Computed values

compound & symmetry & system & functional & remark & result & lab value \\
\hline
Cd5S3SeTe & Imm2 & (010) surface, 6.4 Å film & DFT-LDA & - & EA 4.39 eV & - \\
Ca$_{2}$Ni$_{2}$Zn & Immm & (100)-oriented surface, 4.1-Å-thick slab & r2SCAN meta-GGA & - & ⟨d$_{NN}$⟩ 2.531 Å; slab thickness between the outermost nuclei 2.747 Å; separation of the closest pair of atoms 2.302 Å & - \\
kyanite (Al$_{2}$SiO$_{5}$) & P$\bar{1}$ & beryllium atom occupying a silicon lattice site (Be$_{Si}$) (site 1 of 2), 1/4 substitution & SevenNet-0 (machine-learned potential) & - & substitutional energy 5.25 eV & - \\
InGaPSb & P3m1 & (11$\bar{2}$0)-oriented surface, 8.4-Å-thick slab & PBEsol+D3(BJ) & doubtful: it includes the strain energy of another functional's geometry & surface energy σ 0.52 J/m² & - \\
YPtAu$_{2}$ & I$\bar{4}$m2 & neutral platinum-on-yttrium antisite (Pt$_{Y}$), 36-atom host supercell & HSE06 hybrid DFT & - & N(E) within ~0.4 eV of E$_{F}$ 0.302 states/eV per atom & - \\
anti-CdI2-type Ta$_{2}$C & - & - & HSEsol & - & calculated band gap E$_{g}$ 0.00 eV & band gap = 0 eV (a metal, no gap) \\
ZrP$_{2}$S$_{6}$ & P4$_{2}$/m & carbon atom occupying a phosphorus lattice site (C$_{P}$), 1/8 substitution & SevenNet-0 (machine-learned potential) & - & substitutional energy 1.88 eV & - \\
SrCoAsO$_{6}$ & P312 & (11$\bar{2}$0)-oriented surface, 9.7-Å-thick slab & DFT (PBEsol) & - & maximum local spin moment 1.124 μB & - \\
HfNb$_{2}$C$_{3}$ & P$\bar{3}$m1 & - & MACE-MPA-0 (machine-learned potential) & - & B$_{0}$ 310 GPa & - \\
Cs5Nb2S4Cl9 & Immm & W substituting for Nb, 1 in 4 & r2SCAN meta-GGA & - & cell spin magnetic moment 1 μB; maximum local spin moment 0.168 μB & - \\
HAlSeO$_{5}$ & C2/c & - & DFT (PBEsol) & - & formation enthalpy -1.53 eV/atom & - \\
ω-Ti & - & (10$\bar{1}$1)-oriented surface, 15.9-Å-thick slab & DFT (PBEsol) & - & work function φ 4.05 eV & Ti (P63/mmc): work function = 4.3 eV (approximate value) \\
Ir2PdGa3 & P4/mmm & (110) surface, 6.2 Å film & PET-OMat-S (machine-learned potential) & - & surface energy σ 1.20 J/m² & - \\
TaIrCu$_{2}$Ni$_{2}$ & Imm2 & - & r2SCAN meta-GGA & - & average distance from Ni to its 6 nearest neighbors 2.353 Å & - \\
HfTiSi & P4/nmm & - & DFT (PBEsol) & - & lowest Γ-point phonon frequency excluding acoustic modes (imaginary reported as negative) 108.3 1/cm & - \\
MgCd$_{3}$SeTe$_{3}$ & R3m & neutral missing tellurium atom (v$_{Te}$) (site 2 of 3), 32-atom cell, μ$_{i}$ = μ$_{i}$(pure element) & r2SCAN meta-GGA & - & ΔE$_{f}$ 2.80 eV & - \\